- monolayer PtSe2 on a polar monolayer of CuGaP2Se6, √3×√3 on 1×1 cells, rotated by 30°, the polar layer strained to fit, as the polar layer's dipole switches from away from PtSe2 to toward it: HSE06-D3(BJ) on r2SCAN+rVV10 geometries (remark: not checked against measurements) ESP step change (top-side vacuum minus bottom-side vacuum) 0.765 V